{"compound": "monoclinic Ni3Te4", "space_group": "C2/m", "system": "4.5 GPa", "method": "PBEsol+DMFT", "maximum long-time d-shell magnetic moment in the paramagnetic phase [Bohr magnetons]": 0.087, "largest equal-time local magnetic moment of any d shell [Bohr magnetons]": 0.989, "quasiparticle mass enhancement 1/Z": 1.230}
{"compound": "Al5RhPt2", "space_group": "P3m1", "method": "PBEsol+DMFT", "maximum long-time d-shell magnetic moment in the paramagnetic phase [Bohr magnetons]": 0.083, "largest equal-time local magnetic moment of any d shell [Bohr magnetons]": 1.144, "quasiparticle mass enhancement 1/Z": 1.043}